Calculated properties

SnGeO2 (space group P4mm) / HSEsol / computed band gap 1.51 eV